Simulation summary

According to r2SCAN+U+rVV10, MnCu2Br4 [#121] has a me* (∥ ab) of 0.27 m0 and an electron effective mass me* along the c direction of 0.28 m0.
At the r2SCAN+U level, ULuO4 [#166] shows a me* (∥ ab) of 7.2 m0 and an electron effective mass me* along the c direction of 27 m0.
According to r2SCAN, barite-type BaSeO4 has an electron effective mass along the b axis of 0.56 m0, an electron effective mass me* along the c direction of 0.58 m0 and an electron m* (∥ a) of 0.61 m0.
At the r2SCAN+rVV10 level, PbLiRbBr4 [#11] shows an electron effective mass along the b axis of 0.65 m0, a conduction-band effective mass at 8° from the c axis of 2.7 m0 and an effective mass of conduction electrons along a direction inclined 8° to the reciprocal lattice vector a* of 12 m0.
At the r2SCAN+U level, Cs3Mo4O16P3 [#1] shows an electron m* (∥ a) of 4.2 m0 and an electron effective mass perpendicular to the ab plane of 15 m0.
According to r2SCAN, WIn2O6 [#19] has an electron effective mass me* along the c direction of 1.1 m0, an electron effective mass along the b axis of 3.0 m0 and an electron m* (∥ a) of 4.0 m0.
At the r2SCAN level, ScErS3 [#62] shows an electron effective mass me* along the c direction of 0.82 m0, an electron effective mass along the b axis of 1.2 m0 and an electron m* (∥ a) of 1.9 m0.
According to r2SCAN+rVV10, C7H9N [C2/c] has an effective mass of conduction electrons along a direction inclined 15° to the reciprocal lattice vector a* of 1.2 m0, an electron effective mass along the b axis of 1.5 m0 and a conduction-band effective mass at 15° from the c axis of 3.8 m0.
According to r2SCAN, SrPuB2O6 [#148] has a me* (∥ ab) of 30 m0.
At the r2SCAN+U level, Sr3Co2TaO9 [C2] shows a me* (2° from [10−1]) of 0.43 m0, an electron effective mass along the b axis of 7.9 m0 and a me* (22° from [101]) of 11 m0.
At the r2SCAN level, MoCsHP2O9 [#14] shows an electron m* (∥ a) of 1.8 m0.
According to r2SCAN, NaLiBaGeS4 [I-4] has a me* (∥ ab) of 0.62 m0 and an electron effective mass me* along the c direction of 0.44 m0.
According to r2SCAN, FePbIO6 [#149] has a me* (∥ ab) of 3.7 m0 and an electron effective mass me* along the c direction of 9.0 m0.
At the r2SCAN level, La2PH2I [#164] shows a me* (∥ ab) of 0.74 m0 and an electron effective mass me* along the c direction of 0.34 m0.
According to r2SCAN, PtCuBi2O6 [#14] has an electron effective mass along the b axis of 2.0 m0 and an electron m* (∥ a) of 2.0 m0.
At the r2SCAN level, Bi2CeLi3S6 [#12] shows an electron effective mass in a direction tilted 2 degrees from the a axis of 1.1 m0, an electron effective mass along the b axis of 1.5 m0 and an electron effective mass at 2° from the normal to the ab plane of 1.9 m0.
According to r2SCAN, Zn2CaF6 [#12] has an electron effective mass in a direction tilted 9 degrees from the a axis of 0.54 m0, an electron effective mass along the b axis of 0.56 m0 and an electron effective mass at 9° from the normal to the ab plane of 0.60 m0.
At the r2SCAN+U level, IrCoBaO6 [#149] shows a me* (∥ ab) of 1.9 m0 and an electron effective mass me* along the c direction of 6.4 m0.
At the r2SCAN level, CuAsF7 [#74] shows an electron m* (∥ a) of 4.2 m0 and an electron effective mass along the b axis of 17 m0.
According to r2SCAN, SrBaSiO4 [#11] has an electron effective mass along the b axis of 0.42 m0, an effective mass of conduction electrons along a direction inclined 8° to the reciprocal lattice vector a* of 0.52 m0 and a conduction-band effective mass at 8° from the c axis of 0.63 m0.
According to r2SCAN+U, MnNi3Na4O8 [#12] has an electron effective mass in a direction tilted 13 degrees from the a axis of 1.6 m0, an electron effective mass along the b axis of 5.3 m0 and an electron effective mass at 13° from the normal to the ab plane of 6.8 m0.
According to r2SCAN+U, CrP2O6 [#15] has an electron effective mass me* along the c direction of 1.6 m0, an electron effective mass along the b axis of 2.2 m0 and an effective mass of electrons normal to the (100) plane of 28 m0.
At the r2SCAN+rVV10 level, C18H20N4O8 [#2] shows a me* (9° from [110]) of 2.5 m0 and a me* (6° from [1−10]) of 14 m0.
According to r2SCAN+rVV10, PtLa4Br5 [#2] has an electron effective mass in a direction tilted 5 degrees from the a axis of 0.42 m0, an electron effective mass at 4° from the normal to the ab plane of 2.6 m0 and an effective electron mass along a direction 7° from [010] of 7.0 m0.